First-principles data

| compound | case | functional | remark | result |
|---|---|---|---|---|
| Nb_3/α-Al2O3(0001) (clean surface) | energetically preferred 3D or upright adsorption geometry | r2SCAN+rVV10 | the heaped form may be barely stable, or a saddle | minimum Nb–Nb distance within the cluster 2.26 Å; d_min to surface O 2.17 Å; total Bader charge of the cluster 1.12 e; total Hirshfeld spin moment of the cluster 3.3 Bohr magnetons; cluster/support interaction energy with the isolated cluster kept at its adsorbed geometry (positive for attraction) 6.23 eV |
| Nb cluster with 4 atoms on Co(0001) | lowest-energy flat-lying configuration | RPBE | - | minimum Nb–Nb distance within the cluster 2.63 Å; d_min to surface Co 2.31 Å; total Bader charge of the cluster 1.66 e; total Hirshfeld spin moment of the cluster 0.2 Bohr magnetons; cluster/support interaction energy with the isolated cluster kept at its adsorbed geometry (positive for attraction) 12.06 eV |
| Nb_3 cluster supported on a MoSe2 monolayer | energetically preferred 3D or upright adsorption geometry | r2SCAN+rVV10 | the heaped form may be barely stable, or a saddle | minimum Nb–Nb distance within the cluster 2.21 Å; d_min to surface Se 2.67 Å; total Bader charge of the cluster 0.81 e; total Hirshfeld spin moment of the cluster 0.7 Bohr magnetons; cluster/support interaction energy with the isolated cluster kept at its adsorbed geometry (positive for attraction) 2.47 eV |
| a 2-atom Nb cluster on θ-TaN(0001), with a full layer of NH in the places of the next N | lowest heaped or upright form | DFT (PBEsol) | an idealized termination | minimum Nb–Nb distance within the cluster 2.32 Å; d_min to surface N 2.06 Å; total Bader charge of the cluster 0.87 e; total Hirshfeld spin moment of the cluster 1.8 Bohr magnetons; cluster/support interaction energy with the isolated cluster kept at its adsorbed geometry (positive for attraction) 4.35 eV |